ωB97X-D3(BJ) predicts that the transition state of the gas-phase ligand exchange Sc(Me-amd)Cp2 + BH3 → ScHCp2 + BH2N(C(CH3)(NCH3))(CH3) (singlet path, step 2 of 2; Me-amd: N,N'-dimethylacetamidinate) has a B–N separation for the bond created by the reaction of 1.49 Å and a B-N Mayer bond order (bond formed by the reaction) of 1.28.